First-principles data

SrGeN2 in No. 122
functional: LDA
hole mass (harmonic mean over directions): 0.891 m_e